Computed values

We ran PBEsol on Hf(Sc) (14-fold site) in Sc₄RuInGa₂ (space group #166) (sublattice concentration 1/16) and found that its density of states within about 0.4 eV of the Fermi level is 0.482 states/eV per atom.
We ran HSE06 on Vac(P)[0] (3-fold site) in MnPdP (space group #157) (27-site supercell) and found that its density of states within about 0.4 eV of the Fermi level is 0.302 states/eV per atom, its spin polarisation near the Fermi level is 11.17 %, its net spin moment of the cell is 35.55 μB and its largest spin moment on one atom is 4.113 μB.